Simulation summary

Q: What does r2SCAN+rVV10 give for the (0001) surface of Ba4IrCuZn2 (P-6m2) (ending in Ba over IrZn)?
A: The WF is 2.55 eV.

Q: What does r2SCAN+rVV10 with HSE06 band edges give for Te-site N (N_{Te}) in Ga4HgSb4Te (R3m, no. 160)?
A: The acceptor ionization energy (-/0) is 0.02 eV and the (-/0) defect level below the bottom of the conduction band is 0.55 eV.

Q: What does r2SCAN with HSE06 band edges give for interstitial H in BaGeSi3O9 (P-6c2)?
A: The (-/+) defect level above the top of the valence band is 4.26 eV and the (-/+) defect level below the bottom of the conduction band is 1.74 eV.

Task: estimate the r²SCAN result for the N–vacancy complex (N_{O}–V_{Ga}) in IGZO (P2/m, no. 10) (ordered alloy structure) (remark: the host may rearrange around N_O–v_Ga(+2)).
Answer: metastable (2+/3+) defect level above the top of the valence band -0.31 eV

Task: estimate the r²SCAN result for aluminum vanadate(100) (C2/m, no. 12) (terminated by O over V).
Answer: occupied surface-state energy referenced to the valence band top 0.52 eV and direction-averaged surface stress (tensile positive) 0.0 N/m

Q: What does r²SCAN give for Au_{i} migration in monoclinic zirconia (triply positive) (remark: this method missed its lab check)?
A: The ΔEm for migration in the (1 0 0) plane is 3.72 eV.

Q: What does r2SCAN+rVV10 give for ordered Mg0.5Zn0.5Se(110) (I-42d, no. 122) (terminated by MgZnSe2 over MgZnSe2, from the bulk band edges)?
A: The VBM depth below vacuum is 6.26 eV.

Task: estimate the HSE06 result for O_{i} migration in zinc-blende ZnS (doubly negative).
Answer: ΔEm for 3D migration 1.74 eV

Task: estimate the r2SCAN+U result for the (100) surface of FeB4O7 (P21/m) (ending in BO over 3 O).
Answer: Δz of surface O (positive away from the slab center) -0.04 Å and Δz of surface B (positive away from the slab center) -0.35 Å

Task: estimate the HSE06 result for Sc-site Zr (Zr_{Sc}) in scandium(III) telluride (Fddd, no. 70) (on the 16g position, fractional coordinates 0.12, 0.12, 0.04).
Answer: (0/+) defect level above the top of the valence band 0.61 eV and donor ionization energy (0/+) 0.00 eV

Q: What does r²SCAN give for the (11-20) surface of β-SrCN2 (R-3m) (ending in SrCN2 over SrCN2)?
A: The theoretical Eg(surface) is 2.95 eV.

Task: estimate the r2SCAN with HSE06 band edges result for a native F interstitial (F_{i}) in trigonal potassium hexafluorogermanate.
Answer: (0/+) defect level above the top of the valence band 1.48 eV, donor ionization energy (0/+) 7.26 eV, acceptor ionization energy (-/0) 4.21 eV and (-/0) defect level below the bottom of the conduction band 4.54 eV

Q: What does r2SCAN with HSE06 band edges give for a native S interstitial (S_{i}) in ErNaS2 (R-3m, no. 166)?
A: The number of unpaired electrons in the +2 charge state is 0.00, the number of unpaired electrons in the +1 charge state is 1, the number of unpaired electrons in the 0 charge state is 0.00 and the number of unpaired electrons in the -2 charge state is 0.00.

Q: What does r2SCAN+U give for a randomly substituted solid solution of CaV0.75Sn0.25O3 (Pnma, no. 62)?
A: The average V–O nearest-neighbor distance is 1.94 Å and the average Sn–O nearest-neighbor distance is 2.04 Å.

Q: What does r²SCAN give for AlCr3(100) (Pm-3n, no. 223) (terminated by a half layer of Cr over Cr2Al)?
A: The WF is 4.26 eV.

Task: estimate the HSE06 result for a germanium–oxygen divacancy (V_{Ge}–V_{O}) in hexagonal germanium dioxide (remark: v_Ge–v_O can rearrange into a lower defect; v_Ge can rearrange into a lower defect).
Answer: binding energy Eb for (V_{Ge}-V_{O})^+ formed from V_{Ge}^0 + V_{O}^+ (positive = bound) 4.06 eV and binding energy Eb for (V_{Ge}-V_{O})^2- formed from V_{Ge}^2- + V_{O}^0 (positive = bound) 3.12 eV